First-principles data

formula; symmetry; measured; method; bulk modulus [GPa]
hafnium; P6₃/mmc; Hf (phase not stated): bulk modulus 109 GPa (measurement temperature between 1 and 300 K); DFT-r2SCAN; 106